First-principles data

Task: estimate the PET-MAD-S 1.6 (machine-learned potential) result for monoclinic CdZn3Se2Te2 in Pm, no. 6.
Answer: bulk elastic modulus 49 GPa

Task: estimate the PBEsol result for tetragonal VPd2Ag in P4/mmm, no. 123.
Answer: bulk elastic modulus 178 GPa

Q: What does PBEsol give for orthorhombic Ba4SbP in Cmcm, no. 63?
A: The bulk elastic modulus is 28 GPa.

Task: estimate the PET-OMat-S (machine-learned potential) result for orthorhombic CuPd2Al4 in Cmmm, no. 65.
Answer: bulk elastic modulus 119 GPa

Task: estimate the PBEsol result for orthorhombic MgCd4SSe4 in Imm2, no. 44.
Answer: bulk elastic modulus 53 GPa

Task: estimate the MACE-MPA-0 (machine-learned potential) result for tetragonal Zr2PdNi3In2 in P-4m2, no. 115.
Answer: bulk elastic modulus 124 GPa

Task: estimate the PBEsol result for tetragonal BaLi2AgZn in I4mm, no. 107.
Answer: bulk elastic modulus 25 GPa

Q: What does PBEsol give for tetragonal Cd3WN4 in I-42m, no. 121?
A: The bulk elastic modulus is 132 GPa.

Task: estimate the r²SCAN result for monoclinic TaNb3As4 in C2, no. 5.
Answer: bulk elastic modulus 176 GPa

Q: What does PBEsol give for ZrInSeS in R3m?
A: The bulk elastic modulus is 43 GPa.

Q: What does MACE-MPA-0 (machine-learned potential) give for monoclinic Au3Tl2InO6 in C2/m, no. 12?
A: The bulk elastic modulus is 100 GPa.

Task: estimate the PBEsol result for monoclinic tristrontium diphosphide in C2/m, no. 12.
Answer: bulk elastic modulus 36 GPa

Q: What does PBEsol give for PbSiTeO6 in P312?
A: The bulk elastic modulus is 121 GPa.

Q: What does rev-vdW-DF2 give for tetragonal Sn3Ge2C in I-4m2, no. 119?
A: The bulk elastic modulus is 55 GPa.

Q: What does PET-OMat-S (machine-learned potential) give for CrPdNi4 in F-43m (remark: not the ground state)?
A: The bulk elastic modulus is 168 GPa.

Task: estimate the PET-OMat-S (machine-learned potential) result for trigonal Cd3Mg3S4Te2 in P3m1, no. 156.
Answer: bulk elastic modulus 45 GPa